Ru8Ti5Ge3 [Pm-3m]; r²SCAN; volume: 14.0 Å³ per atom
TiCoGa5 [P4/mmm], (113) surface, no spin; r2SCAN+rVV10; surface energy σ: 1.36 J/m2
MgSc6HfAs8O32 [I-42m]; r²SCAN; volume: 11.5 Å³ per atom
RbTaTeO6 [P-31c]; HSE; theoretical band gap Eg: 4.04 eV